Task: estimate the r²SCAN on r²SCAN+rVV10 geometries result for a surface Ti atom (bonded to 5 O, and to F of the adsorbate; 0.8 Å below the adsorbate-free surface's top heavy atom) beside intact adsorbed hexafluoroacetylacetone (enol) on bare anatase TiO2(101) (coverage 0.86 per nm²) (remark: at best metastable, as a reacted form is lower).
Answer: ground-state q_Bader(Ti) 2.28 e

Task: estimate the HSE06 on r²SCAN geometries result for an O atom (bonded to 1 In, 1 Ga and 1 Zn at 1.83 to 2.13 Å) in a-In–Ga–Zn–O with cation ratio In:Ga:Zn = 5:1:3 (defect-free, quenched sample 5) (remark: such values missed their lab check; a learned potential made the glass).
Answer: electric quadrupole coupling constant C_Q of the O-17 nucleus 4.56 MHz